| crystal | symmetry | system | theory | remark | result |
|---|---|---|---|---|---|
| CrTiCN | #2 | neutral C antisite on the N site (CN), 32-atom cell, chemical potentials of the pure elements | HSE06 hybrid DFT | doubtful: it includes the strain energy of another functional's geometry | formation energy E_f 3.55 eV |
| Au6GeBi2(10-10) surface | #164 | 10.1 Å thick film | MVS | - | DOS within ~0.2 eV of E_F 0.332 states/eV per atom |
| Ca2Ir3Si | R-3m | neutral Ca vacancy, 24-atom cell | vdW-DF | - | DOS within ~0.4 eV of E_F 0.749 states/eV per atom |
| InAl7As7Sb | Cm | neutral Al-on-As antisite (site 1 of 7), 48-atom cell, from the pure elements | r2SCAN meta-GGA | doubtful | formation energy E_f 4.03 eV |
| Ti2CuH2(100) surface | #139 | 6.2 Å thick film | optB88-vdW | - | work function Φ 4.16 eV |
| MgPd2Ag | #123 | neutral Ag vacancy (VAg), supercell size: 32 atoms | r2SCAN meta-GGA | - | avg. 1NN radial relaxation around the defect (+ outward, − inward) -0.052 Å; largest displacement of a host atom 0.060 Å |
| GaAlAsSb(010) surface | #26 | 14.4 Å thick film | HSE06 hybrid DFT | - | electron affinity (EA) 4.06 eV |
| IrZn15 | P-6m2 | Cd substituting for Zn (site 1 of 5), 1 in 45 | HSE06 hybrid DFT | - | DOS within ~0.4 eV of E_F 0.200 states/eV per atom |